Calculated properties

DFT (PBEsol) gives Au3Pd3Ir4 (Pmmn) ((2+2) SL) an E_form of 0.28 eV atom⁻¹.

DFT (PBE) gives half-Heusler CoMnSb an E_form of -0.07 eV atom⁻¹.

DFT (PBEsol) gives MnNi3Zn4 (P4/mmm) an E_form of -0.17 eV atom⁻¹.

PET-OMat-S (machine-learned potential) predicts that VNbZr2Hf2N6 (P3m1) ((1+1) SL) (remark: not the ground state) has an E_form of -1.53 eV atom⁻¹.

DFT-LDA gives a sheet of ordered AlSe0.5S0.5 (remark: doubtful: it includes the strain energy of another functional's geometry) an E_form of -0.82 eV atom⁻¹.

PET-OMAD-S+D3(BJ) (machine-learned potential) gives Ga2Al2PAs2Sb (Cm) ((2+2) SL) an E_form of -0.24 eV atom⁻¹.

DFT (PBEsol) predicts that Mg2CdZnSe2S2 (C2/m) (2 + 2 superlattice) has an E_form of -0.90 eV atom⁻¹.

DFT (PBE) predicts that PdIr (Pmmm) ((3+3) SL) (remark: doubtful: it includes the strain energy of another functional's geometry) has an E_form of 0.08 eV atom⁻¹.

DFT-LDA predicts that GaInNAs (Pm) ((1+1) SL) has an E_form of -0.14 eV atom⁻¹.

DFT (r2SCAN) predicts that MoWN2 (P3m1) (2 + 2 superlattice) has an E_form of -0.40 eV atom⁻¹.

DFT (r2SCAN) gives ordered NbS1.5Te0.5 (P3m1) (remark: doubtful: it includes the strain energy of another functional's geometry) an E_form of -1.01 eV atom⁻¹.

DFT (PBEsol) predicts that ordered PdGe0.5Si0.5 (Pmn2_1) has an E_form of -0.57 eV atom⁻¹.

In experiments on AgGaSe2 (I-42d), the formation enthalpy is -239.4 kJ/mol (298 K, EMF). DFT (r2SCAN) gives chalcopyrite silver gallium selenide (I-42d) an E_form of -0.54 eV atom⁻¹.

DFT (PBE) gives Ta2SnSiC4 (P3m1) (2 + 2 superlattice) (remark: doubtful: it includes the strain energy of another functional's geometry) an E_form of 0.34 eV atom⁻¹.

PET-MAD-S 1.6+D3(BJ) (machine-learned potential) gives 3R-MoSSe (R3m) an E_form of -0.91 eV atom⁻¹.

DFT (PBEsol) predicts that Pd2BiSn (P-6m2) has an E_form of -0.42 eV atom⁻¹.

DFT-LDA gives AlIn2PSb2 (I-4m2) an E_form of -0.13 eV atom⁻¹.

DFT (PBE) gives Sn5PbLaCa (Pmmm) ((2+2) SL) (remark: doubtful: it includes the strain energy of another functional's geometry) an E_form of -0.45 eV atom⁻¹.

SevenNet-0 (machine-learned potential) gives AgAuTa2Sc2 (Cm) an E_form of -0.21 eV atom⁻¹.

r2SCAN+rVV10 predicts that a sheet of molybdenum ditelluride (remark: doubtful: it includes the strain energy of another functional's geometry) has an E_form of -0.22 eV atom⁻¹.

DFT (r2SCAN) predicts that NbTaCN (Pmm2) ((2+2) SL) has an E_form of -0.84 eV atom⁻¹.

PET-OMat-S (machine-learned potential) gives NbMoCr2Al2C2 (P3m1) (2 + 2 superlattice) an E_form of -0.25 eV atom⁻¹.

MACE-MPA-0 (machine-learned potential) gives Sn2AgAu (Pmma) an E_form of -0.08 eV atom⁻¹.

DFT (r2SCAN) predicts that ZnHgSSe (P3m1) has an E_form of -0.53 eV atom⁻¹.

PET-MAD-S 1.6 (machine-learned potential) predicts that Hg2ZnSTe2 (P3m1) has an E_form of -0.30 eV atom⁻¹.

revTPSS predicts that NiTa2 (Fm-3m) (remark: doubtful: it includes the strain energy of another functional's geometry) has an E_form of 0.42 eV atom⁻¹.

PET-OMat-S+D3(BJ) (machine-learned potential) gives a sheet of ordered In0.5Ga0.5S an E_form of -0.57 eV atom⁻¹.

DFT (PBEsol) predicts that In2Ga2AsSb3 (Pmm2) (remark: doubtful: it includes the strain energy of another functional's geometry) has an E_form of -0.11 eV atom⁻¹.

DFT (PBEsol) predicts that Mg6SSe5 (Cm) has an E_form of -1.25 eV atom⁻¹.

MACE-MPA-0 (machine-learned potential) predicts that CoWTa2 (Fm-3m) has an E_form of -0.07 eV atom⁻¹.

MS2 gives MgPbSe2 (P6_3mc) an E_form of -0.78 eV atom⁻¹.

DFT (PBEsol) gives Al2IrCo (P4/mmm) an E_form of -0.77 eV atom⁻¹.